With RPBE, we obtain for hexagonal MoTiN2(11-20) surface (space group #187) (7.0 Å thin film) a density of states within about 0.2 eV of the Fermi level of 0.693 states/eV per atom.
With PBE, we obtain for a slab cut parallel to the (10-10) plane of Hg2Na (thickness ≈ 14 Å, Al substituted for the outermost Hg) (remark: doubtful) a density of states within about 0.2 eV of the Fermi level of 0.444 states/eV per atom.